Calculated properties

We ran GGA-PBE on HfMoN2 (space group P-3m1, trigonal) (remark: doubtful) and found that its electronic density of states near the Fermi level (within about 0.2 eV) is 0.280 states/eV per atom. When CoAl (space group P-3m1) is calculated with GGA-PBEsol, the electronic density of states near the Fermi level (within about 0.2 eV) is 0.838 states/eV per atom, the spin polarization around the Fermi energy is -47.49 % and the maximum site-projected spin moment is 1.818 Bohr magnetons. When Mo is calculated with LDA, the electronic density of states near the Fermi level (within about 0.2 eV) is 0.627 states/eV per atom, the average vF is 8.047 10⁵ m/s, the polycrystalline shear modulus in the Voigt-Reuss-Hill approximation is 126.2 GPa, the E_VRH is 330.8 GPa, the single-crystal elastic constant C11 is 508.2 GPa and the single-crystal elastic constant C12 is 182.9 GPa. In experiments on it, the shear modulus is 123 GPa (bcc), the Young's modulus is 324 GPa (bcc), the C11 is 460 GPa (bcc) and the C12 is 176 GPa (bcc). When ZrSnTe4 (space group P-3m1) is calculated with LDA, the electronic density of states near the Fermi level (within about 0.2 eV) is 0.361 states/eV per atom. When Li2SnWTe6 (space group R3, rhombohedral) is calculated with rSCAN, the electronic density of states near the Fermi level (within about 0.2 eV) is 0.436 states/eV per atom. We ran r²SCAN on ZrTiNbN3 (space group Imm2, orthorhombic) (+1.6% (001) biaxial strain, out-of-plane dimension fixed) and found that its electronic density of states near the Fermi level (within about 0.2 eV) is 0.408 states/eV per atom. When Cu3Se2 (space group P-421m) (+2% biaxial strain in the (001) plane) is calculated with GGA-PBE, the electronic density of states near the Fermi level (within about 0.2 eV) is 0.851 states/eV per atom, the strain energy per atom is 3.396 meV/atom and the direction-averaged in-plane stress σip (positive for tension) is 1.474 GPa. We ran r²SCAN on Pt4Mn3Al (space group Im-3m, cubic) (in the unit cell of Ni4Mn3Al) and found that its electronic density of states near the Fermi level (within about 0.2 eV) is 0.469 states/eV per atom, its spin polarization around the Fermi energy is -39.18 % and its maximum site-projected spin moment is 3.782 Bohr magnetons. We ran GGA-PBE on LaGaTe2H2 (space group Pmm2) (on the lattice of YGaTe2H2) and found that its electronic density of states near the Fermi level (within about 0.2 eV) is 0.200 states/eV per atom. We ran r²SCAN on ordered GaP0.5Sb0.5 (space group P3m1, trigonal) (in the unit cell of Al2PSb) and found that its electronic density of states near the Fermi level (within about 0.2 eV) is 0.023 states/eV per atom. When WGeSi (space group Cm, monoclinic) (+2.4% axial strain along [100] at fixed cross-section) is calculated with GGA-PBEsol, the electronic density of states near the Fermi level (within about 0.2 eV) is 0.187 states/eV per atom, the strain energy per atom is 10.88 meV/atom and the uniaxial tensile stress (negative in compression) is 9.848 GPa. We ran GGA-PBE on beta1-NiZn (space group P4/mmm) (+3% uniaxial strain along [100]) and found that its electronic density of states near the Fermi level (within about 0.2 eV) is 0.326 states/eV per atom. We ran LDA (VWN) on TaMoP2Cl2 (space group P-6m2) (at 4 GPa) and found that its electronic density of states near the Fermi level (within about 0.2 eV) is 0.618 states/eV per atom. When C15 CaAl2 (space group Fd-3m, cubic) is calculated with LDA, the electronic density of states near the Fermi level (within about 0.2 eV) is 0.483 states/eV per atom. When Ru2PAs (space group Pmc21) is calculated with GGA-PBE, the electronic density of states near the Fermi level (within about 0.2 eV) is 0.543 states/eV per atom. When HfCr3N4 (space group Pm-3m) is calculated with r²SCAN (remark: not the ground state), the electronic density of states near the Fermi level (within about 0.2 eV) is 0.195 states/eV per atom, the spin polarization around the Fermi energy is 3.88 % and the maximum site-projected spin moment is 2.799 Bohr magnetons.